Computed values

- cubic Y3LaO6 [Ia-3, #206]: r²SCAN (remark: without LO-TO splitting) highest optical phonon frequency at Γ 572 cm⁻¹
- Rb2WBr6 [C2/m]: r²SCAN+U+rVV10 specific heat capacity at constant volume c_V (T = 298 K) 0.263 J g⁻¹ K⁻¹